Calculated properties

Formula & Case & Method & Result \\
\hline
the gas-phase silylation CrO2Cl2 + Si2Cl6 → CrO2(SiCl3)Cl + SiCl4 & - & ωB97X-D3(BJ) & Si-Cl distance (new bond in the second product) 2.02 Å; Si-Cl Mayer bond order (new bond in the second product) 1.25; Hirshfeld charge on the Si in the second product 0.34 e \\
entrance-channel complex of the gas-phase NiCl2 + SiH2I2 → NiClI + SiH2ClI exchange reaction & multiplicity = 3 & ωB97X-D3(BJ) & Si-Cl distance (bond that the reaction forms) 3.23 Å; Si-Cl Mayer bond order (bond that the reaction forms) 0.10 \\